First-principles data

When Ag (Fm-3m) is calculated with AM05, the average Fermi velocity is 14.15 10⁵ m/s, the Drude plasma energy ħω_p averaged over directions is 9.217 eV and the ⟨ρλ⟩ (orientational average) is 8.343 10⁻¹⁶ Ω m². As measured, it has a plasma energy of 9 eV (approximate, Drude plasma energy).

When TiTaCu2 (P-6m2) is calculated with r2SCAN+rVV10 (remark: doubtful), the average Fermi velocity is 2.644 10⁵ m/s.

We ran PBE on CrB-type calcium monosilicide (Cmcm, #63) (remark: doubtful) and found that its average Fermi velocity is 3.483 10⁵ m/s.

When L12 AuCu3 (Pm-3m) is calculated with LDA (remark: doubtful), the average Fermi velocity is 8.381 10⁵ m/s.